LiBSe2 (Cm, No. 8), at 20 GPa / GGA-PBEsol / lattice constant a: 6.498 Å / lattice constant b: 3.111 Å / lattice constant c: 5.792 Å / density: 5.303 g/cm³ / mean distance to the nearest neighbour: 1.998 Å / shortest distance from Li to its first shell of neighbours: 2.349 Å
Mn2PtNi5 (P4/mmm, No. 123) / GGA-PBEsol / lattice constant a: 5.071 Å / lattice constant c: 3.571 Å / density: 10.82 g/cm³ / mean distance to the nearest neighbour: 2.494 Å
BaSrHfTiO6 (Pmmm), +2% biaxial strain in the (100) plane / GGA-PBEsol / lattice constant a: 4.012 Å / lattice constant b: 5.801 Å / lattice constant c: 5.805 Å / density: 6.727 g/cm³ / mean distance to the nearest neighbour: 2.174 Å / shortest distance from Ba to its first shell of neighbours: 2.888 Å
LaCrCo4 (Immm, No. 71) / GGA-PBE / lattice constant a: 5.128 Å / lattice constant b: 7.795 Å / lattice constant c: 8.891 Å